Simulation summary

| Crystal | Case | Theory | Remark | Result |
|---|---|---|---|---|
| bare AlN(10-10) | ordered monolayer of the alcohol C12H26O (R-OH → RO* + H*, R = dodecyl, H* on a surface anion), 4.32 molecules per nm², 2 per cell | BEEF-vdW on rev-vdW-DF2 geometries | this kind of calculation missed its lab check; such changes were mostly too negative | change in work function on coating (the step in the vacuum level, with no band bending) -0.05 eV |
| pristine Ti(0001) | ordered monolayer of the phosphonic acid C18H39O3P (R-PO(OH)2 → RPO3H* + ½ H2, R = octadecyl), 4.49 × 10¹⁴ molecules/cm², 1 per cell | r2SCAN+rVV10 on rev-vdW-DF2 geometries | this kind of calculation missed its lab check; r2SCAN+rVV10's magnetism here may be an artefact; such changes were mostly too negative; without spin, though the layer may be magnetic | change in work function on coating -2.36 eV |
| bare CoSi2(111), ending in a Si-Co-Si trilayer | ordered monolayer of the carboxylic acid C7H6O2 (R-COOH → RCOO* + ½ H2, R = phenyl), 3.28 × 10¹⁴ molecules/cm², 2 per cell | BEEF-vdW on rev-vdW-DF2 geometries | this kind of calculation missed its lab check; such changes were mostly too negative | change in work function on coating -2.29 eV |
| bare tetragonal SrTiO3(001), TiO2-ended | ordered monolayer of the amine C8H19N (R-NH2 → RNH2*, R = octyl), 4.95 × 10¹⁴ molecules/cm², 3 per cell | BEEF-vdW on rev-vdW-DF2 geometries | this kind of calculation missed its lab check; such changes were mostly too negative | change in work function on coating (the step in the vacuum level, with no band bending) -2.87 eV |
| bare Ta(110) | ordered monolayer of the sulfonic acid C12H26O3S (R-SO3H → RSO3* + ½ H2, R = dodecyl), 3.72 molecules per nm², 2 per cell | r2SCAN+rVV10 on rev-vdW-DF2 geometries | this kind of calculation missed its lab check; such changes were mostly too negative | change in work function on coating -2.95 eV |
| bare monoclinic ZrO2(001) | ordered monolayer of the sulfonic acid C18H38O3S (R-SO3H → RSO3* + H*, R = octadecyl, H* on a surface anion), 3.73 molecules per nm², 1 per cell | optB88-vdW on rev-vdW-DF2 geometries | this kind of calculation missed its lab check; such changes were mostly too negative; the surface may rebuild to a lower form | change in work function on coating (the step in the vacuum level, with no band bending) -0.94 eV |
| 4H-SiC(0001) surface with 1 ML OH (one per outermost Si atom) | ordered monolayer of the aminosilane C14H16F17NSi (O-H* + R-SiMe2(NMe2) → O-SiMe2R* + HNMe2, R = 1H,1H,2H,2H-perfluorodecyl), 3.05 × 10¹⁴ molecules/cm², 1 per cell | optB88-vdW on rev-vdW-DF2 geometries | this kind of calculation missed its lab check; on the hexagonally stacked one of this polytype's two terraces; such changes were mostly too negative; the uncoated slab has two close forms, which differ in work function; the reference surface relaxed to a lower form | change in work function on coating (the step in the vacuum level, with no band bending) 0.97 eV |
| bare TiC(100) surface | ordered monolayer of the phosphonic acid C12H27O3P (R-PO(OH)2 → RPO3H* + ½ H2, R = dodecyl), 3.57 × 10¹⁴ molecules/cm², 1 per cell | rev-vdW-DF2 | this kind of calculation missed its lab check; such changes were mostly too negative | change in work function on coating -0.16 eV |
| pristine Pd(111) | ordered monolayer of the phosphonic acid C10H6F17O3P (R-PO(OH)2 → RPO3H* + ½ H2, R = 1H,1H,2H,2H-perfluorodecyl), 3.05 × 10¹⁴ molecules/cm², 1 per cell | optB88-vdW on rev-vdW-DF2 geometries | this kind of calculation missed its lab check; r2SCAN+rVV10's magnetism here may be an artefact; such changes were mostly too negative; noisy by about 0.05 eV | change in work function on coating 0.49 eV |
| pristine Cu(100) | ordered monolayer of the alcohol C18H38O (R-OH → RO* + ½ H2, R = octadecyl), 4.51 × 10¹⁴ molecules/cm², 2 per cell | BEEF-vdW on rev-vdW-DF2 geometries | this kind of calculation missed its lab check; such changes were mostly too negative | change in work function on coating -1.35 eV |
| (111)-oriented silicon passivated with one hydrogen atom on each topmost atom | ordered monolayer of the alkene C9H10 (Si-H* + R-CH=CH2 → Si-CH2CH2R*, R = benzyl), 5.21 × 10¹⁴ molecules/cm², 2 per cell | r2SCAN+rVV10 on rev-vdW-DF2 geometries | this kind of calculation missed its lab check; such changes were mostly too negative | change in work function on coating (the step in the vacuum level, with no band bending) -0.75 eV |
| bare Rh(111) | ordered monolayer of the thiol C12H23F3S (R-SH → RS* + ½ H2, R = 12,12,12-trifluorododecyl), 3.22 molecules per nm², 1 per cell | r2SCAN+rVV10 on rev-vdW-DF2 geometries | this kind of calculation missed its lab check; such changes were mostly too negative | change in work function on coating -0.21 eV |
| bare TiN(100) surface | ordered monolayer of the sulfonic acid C18H38O3S (R-SO3H → RSO3* + ½ H2, R = octadecyl), 3.74 × 10¹⁴ molecules/cm², 1 per cell | BEEF-vdW on rev-vdW-DF2 geometries | this kind of calculation missed its lab check; such changes were mostly too negative | change in work function on coating 1.20 eV |
| bare ZrN(100) surface | ordered monolayer of the carboxylic acid C5H10O2 (R-COOH → RCOO* + ½ H2, R = butyl), 4.77 × 10¹⁴ molecules/cm², 1 per cell | r2SCAN+rVV10 on rev-vdW-DF2 geometries | this kind of calculation missed its lab check; such changes were mostly too negative | change in work function on coating 0.25 eV |
| bare RuAl(110) surface | ordered monolayer of the carboxylic acid C8H8O2 (R-COOH → RCOO* + ½ H2, R = benzyl), 3.19 × 10¹⁴ molecules/cm², 2 per cell | rev-vdW-DF2 | this kind of calculation missed its lab check; r2SCAN+rVV10's magnetism here may be an artefact; such changes were mostly too negative; a ring has leant over, and binds through its carbons | change in work function on coating -1.24 eV |
| pristine Pt(111) | ordered monolayer of the thiol C6H5F9S (R-SH → RS* + ½ H2, R = 1H,1H,2H,2H-perfluorohexyl), 3.75 × 10¹⁴ molecules/cm², 1 per cell | rev-vdW-DF2 | this kind of calculation missed its lab check; such changes were mostly too negative | change in work function on coating -0.38 eV |
| bare GaN(10-10) | ordered monolayer of the sulfonic acid C12H26O3S (R-SO3H → RSO3* + H*, R = dodecyl, H* on a surface anion), 4.06 molecules per nm², 2 per cell | r2SCAN+rVV10 on rev-vdW-DF2 geometries | this kind of calculation missed its lab check; such changes were mostly too negative | change in work function on coating (the step in the vacuum level, with no band bending) -0.02 eV |
| bare (0001)-oriented α-Al2O3 substrate | ordered monolayer of the phosphonic acid C7H9O3P (R-PO(OH)2 → RPO3H* + H*, R = benzyl, H* on a surface anion), 5.11 × 10¹⁴ molecules/cm², 2 per cell | BEEF-vdW on rev-vdW-DF2 geometries | this kind of calculation missed its lab check; such changes were mostly too negative; protons moved, so the layer isn't quite the equation's product; the molecules pull a cation off the surface, and may etch it | change in work function on coating (the step in the vacuum level, with no band bending) -0.66 eV |
| bare WC(0001), ending in W | ordered monolayer of the carboxylic acid C13H26O2 (R-COOH → RCOO* + ½ H2, R = dodecyl), 4.55 × 10¹⁴ molecules/cm², 1 per cell | optB88-vdW on rev-vdW-DF2 geometries | this kind of calculation missed its lab check; such changes were mostly too negative; noisy by about 0.05 eV; a carboxylate has bent over, and binds through its carbon too | change in work function on coating -0.52 eV |
| bare RuO2(110) surface | ordered monolayer of the phosphonic acid C12H27O3P (R-PO(OH)2 → RPO3H* + H*, R = dodecyl, H* on a surface anion), 3.4 × 10¹⁴ molecules/cm², 2 per cell | BEEF-vdW on rev-vdW-DF2 geometries | this kind of calculation missed its lab check; r2SCAN+rVV10's magnetism here may be an artefact; such changes were mostly too negative; a proton has passed between the heads, so the equation gives their average form; without spin, though the layer may be magnetic | change in work function on coating -0.33 eV |
| bare Ga2O3(010) in its β phase | ordered monolayer of the thiol C12H26S (R-SH → RS* + H*, R = dodecyl, H* on a surface anion), 1.46 × 10¹⁴ molecules/cm², 1 per cell | optB88-vdW on rev-vdW-DF2 geometries | this kind of calculation missed its lab check; such changes were mostly too negative | change in work function on coating (the step in the vacuum level, with no band bending) -1.34 eV |
| bare anatase TiO2(101) | ordered monolayer of the sulfonic acid C10H5F17O3S (R-SO3H → RSO3* + H*, R = 1H,1H,2H,2H-perfluorodecyl, H* on a surface anion), 3.45 molecules per nm², 2 per cell | rev-vdW-DF2 | this kind of calculation missed its lab check; such changes were mostly too negative | change in work function on coating (the step in the vacuum level, with no band bending) 0.52 eV |
| clean rutile SnO2 (110) surface | ordered monolayer of the phosphonic acid C12H24F3O3P (R-PO(OH)2 → RPO3H* + H*, R = 12,12,12-trifluorododecyl, H* on a surface anion), 2.33 × 10¹⁴ molecules/cm², 1 per cell | BEEF-vdW on rev-vdW-DF2 geometries | this kind of calculation missed its lab check; sensitive to the slab's thickness; such changes were mostly too negative; protons moved, so the layer isn't quite the equation's product | change in work function on coating (the step in the vacuum level, with no band bending) -0.81 eV |
| pristine Re(0001) | ordered monolayer of the carboxylic acid C19H38O2 (R-COOH → RCOO* + ½ H2, R = octadecyl), 5.08 × 10¹⁴ molecules/cm², 1 per cell | rev-vdW-DF2 | this kind of calculation missed its lab check; such changes were mostly too negative | change in work function on coating -1.89 eV |